Calculated properties

vdW-DF run on NaHfZr2O6 (Cm) (remark: doubtful: it includes the strain energy of another functional's geometry) finished: ΔE_f = -3.24 eV per atom
DFT-PBEsol run on MnS (I-4m2), substitutional chlorine on the sulfur site (Cl_S), on 1 of 16 sublattice sites (remark: doubtful) finished: net magnetic moment of the simulation cell (spin only) = 0.001 μ_B, maximum local spin moment = 3.822 μ_B
MACE-MPA-0 (machine-learned potential) run on BeCdHgS3 (P3m1) finished: VRH shear modulus G = 17.39 GPa, modulus of elasticity (Hill average) = 47.41 GPa, elastic stiffness c11 = 77.10 GPa, elastic stiffness c12 = 44.82 GPa, elastic stiffness c13 = 38.79 GPa, elastic stiffness c33 = 128.5 GPa
DFT-PBEsol run on ScZr2Fe(1 1 0) surface (Pnma), d_slab = 7.7 Å finished: density of states N(E) averaged over approximately E_F ± 0.2 eV = 1.142 states/eV per atom
DFT-r2SCAN run on L12 TiAl3, substitutional molybdenum on the aluminum site (Mo_Al), on 1 of 24 sublattice sites finished: cell parameter a = 3.958 Å, mean dopant-site bond length (CN = 12) = 2.772 Å, per-atom volume change ΔV/V_0 = 0.171 %
DFT-r2SCAN run on BaIrNiZn (R3m), (11-20) surface, 6.4 Å film (remark: doubtful: the cells may differ in a second way, such as a distortion that only some of them made, so their differences needn't come from the stated change) finished: E_surf = 1.07 J/m2
vdW-DF-cx run on Mg2Pd3Sn (C2/m) finished: density of states N(E) averaged over approximately E_F ± 0.4 eV = 0.364 states/eV per atom
DFT-r2SCAN run on CsBrF6(11-20) surface (R-3m), d_slab = 11.5 Å finished: electron affinity χ = 4.32 eV